Computed values

At the DFT-HSE06 level, MnIn<sub>14</sub>GeTe<sub>8</sub>Se<sub>16</sub> (Cm) shows a calculated band gap of 2.0 eV. According to DFT-r2SCAN, Ca<sub>2</sub>CuO<sub>2</sub>Cl (R-3m) has a calculated band gap of 3.2 eV.